Computed values

At the ωB97X-D3(BJ) level, the gas-phase ligand exchange GaH(C2H5)2 + AlH3 → GaH2(C2H5) + AlH2(C2H5) shows a distance between the newly bonded Ga and H atoms in the first product of 1.57 Å, a Ga-H Mayer BO (bond formed, product 1) of 0.95, a Ga Hirshfeld charge (first product) of 0.42 e, a d(Al–C) of the new bond in the second product of 1.95 Å, a MBO of the newly formed Al–C bond in product 2 of 1.03 and a Hirshfeld (stockholder) charge on the second product's Al atom of 0.51 e.